Calculations on CrS2 (R3m) with DFT-LDA yield a calculated minimum direct energy gap of 1.048 eV.